Calculated properties

rev-vdW-DF2//PBE0-D3(BJ) gives the gas-phase reaction AlH(CH3)Cl → Al(CH2)Cl + H2 (remark: not checked against measurements) a reaction enthalpy ΔrH at T = 298 K of 273.1 kJ mol⁻¹.